DFT results

At the HSE06 level, the (001) surface of Zn2TiO4 (P4322) (ending in half a plane of Zn over O, from the bulk band edges) shows an electron affinity of 3.08 eV.
At the r2SCAN level, the Ti5C4N(10-11) surface (R-3m) (terminated by N over Ti) shows an E_vac − E_F of 4.27 eV.
At the r2SCAN with HSE06 band edges level, N at the O position in NdMoO4Br (P-1) (2i, frac. coords. 0.19 0.43 0.7, growth conditions minimizing the defect's E_form) (remark: further charges may be stable) shows a formation energy (E_F = E_g/2) of 2.22 eV.
According to r2SCAN+rVV10, LiIn(IO3)4 (P-1) has a monolayer electron affinity of 3.47 eV, a layer thickness z_max − z_min from atomic coordinates of 7.01 Å, a d_interlayer (bulk) of 8.51 Å and a distance of closest approach between atoms of different layers of 2.64 Å.
At the HSE06 level, the Si–F complex (Si_Hf–F_O) in zircon-type hafnium silicate shows a net magnetic moment of the defect with charge +2 of 1 μB, a net magnetic moment of the defect with charge +1 of 0 μB, a net magnetic moment of the defect with charge 0 of 1 μB and a net magnetic moment of the defect with charge -1 of 0 μB.
According to HSE06, Na2H4TeO6 (C2/c) has a computed monolayer bandgap E_g of 4.77 eV.
According to HSE06, the Bi2OS2(100) surface (P4/nmm) (terminated by Bi2OS2 over Bi2OS2, from the bulk band edges) has an electron affinity of 3.99 eV.
According to HSE06, the (110) surface of Hf2NiRuSb2 (I-42d) (ending in Hf2NiRuSb2 over Hf2NiRuSb2, from the bulk band edges) has a VBM depth below vacuum of 4.22 eV.
According to r2SCAN, the V2Pd3(101) surface (I4/mmm) (terminated by Pd over Pd and V and, on the other side, terminated by Pd over V) has a mean surface excess energy per unit area of 1.99 J/m² and a directionally averaged mean tensile surface stress f of 1.2 N/m.
According to r2SCAN with HSE06 band edges, P at the Si position in Be2SnSiAs4 (I-4) (remark: further charges may be stable) has a full width at half maximum of the emission band at room temperature for hole capture at charge 0 of 0.26 eV.
According to HSE06, the vacancy–Li complex (V_Mg–Li_Mg) in B1 magnesium oxide (remark: the host may rearrange around Li_Mg–v_Mg(+1); shallow levels aren't counted) has a highest stable q of 1 e.
According to HSE06, an O-site vacancy in ζ-niobium pentoxide (8f site at (0.11, 0.45, 0.97)) (remark: further charges may be stable) has a transition level ε(+2/+1) measured from the VBM of 3.46 eV and a transition level ε(+2/+1) measured down from the CBM of 0.63 eV.
According to r2SCAN+rVV10 with HSE06 band edges, a native Te interstitial in CaAl2Te4 (P4/nbm) has a number of unpaired spins in charge state +2 of 0.00, a number of unpaired spins in charge state +1 of 1, a number of unpaired spins in charge state 0 of 0.00 and a number of unpaired spins in charge state -1 of 1.
According to r2SCAN, the Cu3Au-type VIr3(110) surface (terminated by a half layer of Ir over VIr) has an isotropic part of the surface stress tensor (positive for tension) of 1.4 N/m.
According to r2SCAN, the FeNb3S6(0001) surface (P6_322) (terminated by a half layer of Fe over 3 S) has an E_vac − E_F of 4.36 eV.
At the RPA+ on r2SCAN's orbitals level, H_i migration in wurtzite aluminum nitride (q = +1) (remark: this method missed its lab check) shows a migration barrier in the (0 0 1) plane of 0.89 eV.